Computed values

clean NiSi(010) (Pnma setting, b the shortest axis), C atom (bonded to O and Mo, and to Ni of the surface) of intact adsorbed Mo(CO)6, coverage 0.89 × 10¹⁴ cm⁻²; RPBE ΔSCF on r2SCAN+rVV10 geometries (remark: its lab check passed, but had no case like this; the thin slab distorts; the surface is metastable, as it has a lower form; at best metastable, as a reacted form is lower; a bond of the surface opens); core-level C 1s binding energy (from the Fermi level, calibrated to one measured line): 285.25 eV
clean (111) surface of copper, P atom (bonded to 3 C, and to Cu of the surface) of intact adsorbed PMe3, coverage 1.14 × 10¹⁴ cm⁻²; PBEsol ΔSCF on r2SCAN+rVV10 geometries (remark: its lab check passed, but had no case like this); core-level P 2p3/2 binding energy (from the Fermi level, calibrated to one measured line): 130.87 eV
monoclinic Hf0.5Zr0.5O2, space group P21/c, doped with magnesium (3.12% of cation sites) and containing 1.56% compensating oxygen vacancies, film constrained in plane to the (111) net of the polar phase, biaxially strained by -2%, own lowest-energy orientation, alloy modeled by one Zr16Hf15MgO63 SQS; DFT (PBEsol) (remark: not checked against measurements; the monoclinic phase is strongly distorted); shortest edge of the pseudocubic cell: 5.038 Å; middle edge of the pseudocubic cell: 5.148 Å; longest edge of the pseudocubic cell: 5.336 Å
bare Cu2O(111), ordered monolayer of the alcohol C8H18O (R-OH → RO* + H*, R = octyl, H* on a surface anion), 4.84 molecules per nm², 3 per cell; BEEF-vdW on rev-vdW-DF2 geometries (remark: this kind of calculation missed its lab check; such changes were mostly too negative; a non-stoichiometric surface may be more stable; not every molecule is bonded to the surface; protons moved, so the layer isn't quite the equation's product; includes a rearrangement of the surface); change in work function on coating (the step in the vacuum level, with no band bending): -1.71 eV
additional Al atom in F-doped silica glass (SiOF) with 7% F, mean of per-cell minimum-energy sites; r2SCAN meta-GGA (remark: not checked against measurements; the glass is a bond-switching model); transition level above valence band (+3/+1): 1.77 eV; transition level above valence band (+1/0): 4.00 eV
bare molybdenum(110), reaction MoO2Cl2 → MoOCl2* + O* at a full inhibitor layer of HCOOH (bound by HCOOH → CHO2* + ½ H2; 7.2 per nm²), 1.54 nm² surface unit cell; optB88-vdW//r2SCAN+rVV10 (remark: not checked against measurements; from a constrained structure, not a true saddle; the adsorbed precursor is ionized, so this holds only at about one per cell); activation barrier (from the adsorbed state): 0.55 eV
the reaction SiH2F* → SiH2* + F* on Ni-terminated δ-Ni2Si(100) (axes b < a < c); optB88-vdW//rev-vdW-DF2 (remark: the same calculation in rev-vdW-DF2 missed its lab check); activation barrier from the adsorbed reactant: 1.18 eV
low-density non-crystalline InGaZnO4 (mass density 5.24 g/cm³), In atom (with a share of the trapped electrons; neighbours O at 2.13, 2.17 and 2.20 Å; nearest metal Zn at 2.58 Å; 2.58 Å from the defect) at interstitial H (charge -1; as a hydroxyl; nearest metals Ga at 2.4 Å, Zn at 2.5 Å, Zn at 2.5 Å, In at 2.6 Å and In at 3.1 Å); r2SCAN meta-GGA (remark: such values missed their lab check, which had only other elements; a learned potential made the glass; metals trap two of the electrons, and in HSE06 such forms are almost never as stable as charge +1; includes a lasting rearrangement of the glass); quadrupole coupling C_Q of ¹¹⁵In: -335 MHz; field-gradient asymmetry η: 0.58
a-Al2O3/a-InGa3Zn2O8 stack, Zn atom (bonded to 3 O at 1.92 to 2.12 Å and 1 Cl at 2.36 Å; bonded to the added Cl; 0.2 Å into the amorphous InGa3Zn2O8 from the interface) at an O vacancy with added Cl (charge +1; 0.8 Å into the amorphous InGa3Zn2O8 from the interface) in a stack; PBEsol ΔSCF on HSE06 geometries (remark: atoms' shifts narrowly missed their lab check; one small model of the interface); core-level Zn 2p binding-energy shift (relative to the same atom without the defect): 0.64 eV; initial-state part of the Zn 2p shift (relative to the same atom without the defect): 0.77 eV; final-state (screening) part of the Zn 2p shift (relative to the same atom without the defect): -0.13 eV
otherwise clean Si(001)-2×1 with one Sb atom at the nearest like top-layer site not bonded to the site, reaction H* + H* → H2(g) (recombinative desorption) at neighbouring atoms of two dimers in one row (Si-H and Si-H), surface cell area 2.36 nm²; r2SCAN+rVV10 (remark: this method missed its lab check on barriers; a bare dimer is flat rather than buckled in some state); activation barrier: 2.28 eV; reverse barrier (from the adsorbed products): 0.13 eV
fluorinated (-111) facet of m-ZrO2 carrying 18.0 F per square nanometre, ligand transfer F* + Si(CH3)4 → CH3* + SiF(CH3)3, which hands CH3 to a top Zr atom (originally bonded to 5 F and 3 O), surface unit cell of 1.33 nm²; rev-vdW-DF2//r2SCAN+rVV10 (remark: r2SCAN+rVV10 missed its lab check on barriers; a higher saddle may lie on the way; a lower path may exist; other bonds change too; the starting site has a lower form; the surface is metastable, as it has a lower form); activation barrier (from the adsorbed state): 1.63 eV; transition-state energy (relative to the separated reactants): 1.32 eV; reverse barrier (from the adsorbed products): 0.88 eV
Si dangling bond (backed by two Ge and one Si) with added NH2 near the interface of HfO2/SiO2 on Si0.75Ge0.25(001) strained to Si, interface 4: lower (001) face of Si0.75Ge0.25 abutting SiO2, 0.6 Å into Si0.75Ge0.25; HISS (remark: one site in one model; shallow levels aren't counted; a lower structure may be missing; the passivant also bonds to other atoms); stable charge across the gap of Si0.75Ge0.25: 0.00 e
OH-terminated α-cristobalite SiO2(101) bearing 4.9 single Si–OH groups per square nanometer, Ta atom (in Cl3HTa; bonded to H and 3 Cl, and to 2 O of the surface) of the adsorbed product of the step O-TaCl4* + SiH4 → O-TaHCl3* + SiH3Cl (earlier: TaCl5 binds at O-H and loses Cl as HCl), coverage 0.61 × 10¹⁴ cm⁻²; r2SCAN on r2SCAN+rVV10 geometries (remark: the product may have lower forms); Bader charge of Ta (ground state): 2.55 e; Bader charge of Ta (with the core hole, counting its charge): 2.27 e; adsorbate's gain of Bader electrons with the core hole (which overstates the charge transfer): 0.35
4-layer stack of H-MoTe2 in AbA BcB AbA BaB stacking, stacking sequence read from the bottom up, capital letters denote anions; DFT-LDA (remark: not checked against measurements); valence band maximum relative to the vacuum above: -4.968 eV; conduction band minimum relative to the vacuum above: -4.191 eV
Co on Rh(100) in pseudomorphic registry, film thickness 1 ML; r2SCAN+rVV10; work function: 4.27 eV; shortest distance from the first layer to substrate Rh: 2.54 Å; Bader charge per atom of the first layer: 0.24 e; magnitude of the top layer's Hirshfeld spin moment per atom: 2.18 μB; top layer's d-band centre relative to the Fermi level: -1.75 eV
interstitial As at the Σ5 (001) twist grain boundary in diamond-cubic Si, charge 0, one solute atom per 1.48 nm²; DD-PBE0 (remark: not checked against measurements); segregation energy from an interstitial site in bulk Si (negative if bound) (most stable site): -1.96 eV
near-interface oxygen vacancy in a-SiO2/a-InGaZnO4, 2.2 Å into the amorphous InGaZnO4 from interface 2, total charge +2, reaction: H in the O vacancy + H on a nearby anion → the vacancy + H2; HSE06 + transition-state theory with a kT/h prefactor (remark: one path at one site in one model; the reactants have a lower arrangement; not checked against measurements); log10 of the zero-point-corrected forward rate per second (at 125 °C): -0.1; log10 of the zero-point-corrected forward rate per second (at 400 °C): 5.4
anatase TiO2 with 2 Dy for Ti and 1 O vacancy in 16 formula units, lowest arrangement found, stress-free, space group P1, the ideal anatase cell's axes a ≤ b; PBEsol on r2SCAN+rVV10 geometries (remark: not checked against measurements; the anatase cell is probably only metastable); mean Born effective charge of O along a: -3.09 e; mean Born effective charge of O along b: -2.89 e; mean Born effective charge of O along c: -2.70 e
SiOCN glass (H atomic fraction 11%, model stoichiometry Si40O40N18C10H14), reaction Si-C + H2O → Si-OH + H-C of one molecule with one Si-C bond, one bond chosen for a low TS, 1.98 Å long, coordination 3 O + 1 C at the attacked Si and 2 H + 2 Si at the leaving C, angles to the bond at that C 101°, 102°, 140°; r2SCAN+rVV10 (remark: this method missed its lab check on reaction energies; the glass is a bond-switching model); free energy of reaction (each gas at 1 bar, 25 °C): -2.62 eV; free energy of reaction (each gas at 1 bar, 400 °C): -2.07 eV; free energy of reaction (each gas at 1 bar, 900 °C): -1.39 eV
bare TiN(100), ordered monolayer of the phosphonic acid C8H19O3P (R-PO(OH)2 → RPO3* + H2, R = octyl), 4.48 molecules per nm², 2 per cell; optB88-vdW on rev-vdW-DF2 geometries (remark: not checked against measurements; noisy by about 0.05 eV); work function of the uncoated surface: 3.18 eV
surface-fluorinated bixbyite In2O3(111) (F coverage: 3.4 atoms/nm²), ligand transfer F* + HCl → Cl* + HF, which hands Cl to a top In atom (originally bonded to 3 O and 3 F), surface unit cell of 1.78 nm²; HSE06-D3(BJ)//r2SCAN+rVV10 (remark: not checked against measurements); adsorption energy before reaction (negative if bound): -0.23 eV; reaction energy (from the separated reactants to the separated products): -0.57 eV; reaction energy (from the separated reactants to the adsorbed products, before desorption): -1.58 eV; desorption energy of the gaseous product: 1.00 eV
Mo(NH)Br* decomposition to MoNBr* + H* over Mo/N-terminated β-Mo2N(001); rev-vdW-DF2 (remark: this method missed its lab check); activation barrier from the adsorbed reactant: 1.04 eV
monoclinic HfO2 (P21/c), interstitial Rh, net spin 0 μB at charge +3 and 1 μB at charge +2; HISS + one-dimensional multiphonon theory with HSE06 coupling (remark: a lower electronic state was found; an unsure charge correction; the host also self-traps holes; the repulsion is overstated; depends on where the coupling is taken; such values missed their lab check badly, and real capture can be far faster); direct multiphonon capture cross-section at 300 K (hole capture at charge +2): 6e-22 cm²
hydroxylated bixbyite Y2O3(111) (3.1 bridging OH nm⁻²), reaction OH* + MeSO3H → O3SMe* + H2O (surface group's replacement), surface cell area 1.94 nm²; r2SCAN+rVV10 (remark: not checked against measurements); reaction energy (from the separated reactants to the separated products, at the best site found): -1.94 eV
TaSi2 (P6222), Au migration by the vacancy mechanism, on Ta's site, paired with a vacancy of Ta; r2SCAN meta-GGA (remark: this method missed its lab check; an upper bound); activation energy of diffusion at a fixed vacancy concentration: 5.19 eV
an isolated pair of neutral Rh and Te atoms, lowest electronic state found, positive if the Te end is positive; scalar-relativistic r2SCAN; dipole moment (0.35 Å apart): -2.90 D; dipole moment (0.4 Å apart): -2.99 D; dipole moment (0.45 Å apart): -3.01 D; dipole moment (0.5 Å apart): -3.86 D; dipole moment (0.6 Å apart): 2.62 D; dipole moment (0.7 Å apart): 1.50 D
the reaction WF6(g) + 3/2 SiH3CH3(g) → W(s) + 3/2 SiF4(g) + 9/4 H2(g) + 3/2 CH3(g); r2SCAN+rVV10//rev-vdW-DF2 (remark: this method missed its lab check, putting depositions too far uphill); electronic reaction energy: -2.24 eV; reaction free energy with each gas at 1 bar (200 °C): -4.04 eV; reaction free energy with each gas at 1 bar (300 °C): -4.37 eV; reaction free energy with each gas at 1 bar (400 °C): -4.70 eV
wurtzite GaN with Be on 12.5% of the cation sites and Ti on 12.5% of the cation sites, stress-free, one quasi-random Ga36Be6Ti6N48 cell, single domain; DFT (PBEsol) (remark: not checked against measurements); elastic constant C11: 320 GPa; elastic constant C12: 130 GPa; elastic constant C13: 107 GPa; elastic constant C33: 315 GPa; elastic constant C44: 85 GPa
midpoint structure between the AbbA BccB and AbbA CaaC registries of R-stacked bilayer GaSe, registry given bottom first, anions in caps, symmetric dual-gate FET doping, electronic T = 300 K, frozen ions; rev-vdW-DF2 (remark: not checked against measurements); electronic free energy relative to AbbA BccB stacking with 3×10¹³ holes per cm²: 14.84 meV per unit cell; electronic free energy relative to AbbA BccB stacking with 1×10¹³ holes per cm²: 14.61 meV per unit cell; electronic free energy relative to AbbA BccB stacking with 0.3×10¹³ holes per cm²: 14.46 meV per unit cell; electronic free energy relative to AbbA BccB stacking with no carriers: 14.39 meV per unit cell; electronic free energy relative to AbbA BccB stacking with 0.3×10¹³ electrons per cm²: 14.39 meV per unit cell; electronic free energy relative to AbbA BccB stacking with 1×10¹³ electrons per cm²: 14.36 meV per unit cell
polar orthorhombic (Pca21) ZrO2 with In on 6.25% of the cation sites and compensating vacancies on 1.56% of the O sites, (001) film at -2% biaxial strain, one quasi-random Zr30In2O63 cell, single domain, axis 1 the long one and 3 along the polarization as counted from fluorite; r2SCAN meta-GGA (remark: not checked against measurements); piezoelectric constant e31: -0.81 C/m²; piezoelectric constant e32: -1.64 C/m²; piezoelectric constant e15: 0.00 C/m²; piezoelectric constant e24: 0.81 C/m²
a-InGaZnO (In:Ga:Zn = 1:2:1), O atom (bonded to 2 Ga and 1 Zn; 3.15 Å from the defect) at interstitial H (charge +1; as a hydroxyl; nearest metals Ga at 2.4 Å, Ga at 2.4 Å, Ga at 2.7 Å, Ga at 2.8 Å and Ga at 3.2 Å); LAK on r2SCAN geometries (remark: such values missed their lab check; a learned potential made the glass; includes a lasting rearrangement of the glass); quadrupole coupling C_Q of ¹⁷O: 2.72 MHz
bare C54-phase TiSi2(001), surface Ti atom (bonded to 7 Si, and to F of the adsorbate; level with the adsorbate-free surface's top heavy atom; one of 2 alike) beside reacted octafluorocyclobutane (split into F (on Ti), C4F5 (on Ti) and 2 × F (on Si and Ti)), coverage 0.64 × 10¹⁴ cm⁻²; r2SCAN ΔSCF on r2SCAN+rVV10 geometries (remark: its lab check passed, but had no case like this; the thin slab distorts; the surface is metastable, as it has a lower form; its calibration, in a metal, may not carry over; other products may be lower); core-level Ti 2p3/2 binding energy (from the Fermi level, calibrated to one measured line): 454.06 eV